{"formula": "Ba3Ag9Al2", "sg": "Immm", "xc": "DFT (r2SCAN)", "average volume per atom [Å3/atom]": 25.0}